* Si-site C complexed with H in the vicinity of the interface between SiO$_{2}$ and basal-plane 4H-SiC, depth 0.8 Å in the 4H-SiC, SiO$_{2}$ on Si-face (0001), interface 1: HSE06 (remark: one site in one model; a metastable level; the passivant doesn't stay bonded at the defect; includes a wider rearrangement of the stack; its depth differs with its charge; this method missed its lab check) transition level above valence band of 4H-SiC (+3/+2) 0.83 eV